Calculated properties

W2Mo2S5Te3 (#156), antimony incorporated on the tellurium sublattice (site 3 of 3), 1 out of 9; r2SCAN+D3(BJ) (remark: doubtful); cell spin magnetic moment: 0.250 μ_B; largest on-site spin moment: 0.040 μ_B
Cu2ZnGeS2Te2 (#42); r²SCAN; average volume per atom: 22.6 Å3/atom
Nb2WSi3Ge3 (#5); r²SCAN; vt (polycrystal): 4.114 km s⁻¹; θD from elastic constants: 548.4 K
Ti2TaAlC2 (P-3m1); PET-OMat-S (machine-learned potential); bulk modulus: 169 GPa
CaTlTeI (#160), free-standing 2D crystal, 1L; r²SCAN (remark: doubtful); ionization energy: 6.26 eV
ordered CdSe0.4Te0.6 (#8); HSE06; calculated maximum gap around the Fermi energy: 1.316 eV; calculated HOMO-LUMO energy gap ΔEHL: 1.316 eV; vs experimental value: CdSe0.4Te0.6 (alloy): band gap = 1.32 eV (minimum of gap versus composition)
Rb2SrCaAs2 (#115), silicon incorporated on the arsenic sublattice, 1 out of 8; PBEsol+SOC; cell spin magnetic moment: 0.997 μ_B; maximum on-site orbital magnetic moment (absolute value): 0.005 μ_B
Ge5Si2 (Cm), B substituting for Si (site 3 of 4), 1 in 12; HSE06 (remark: doubtful: it includes the strain energy of another functional's geometry); energy of substitution: 1.31 eV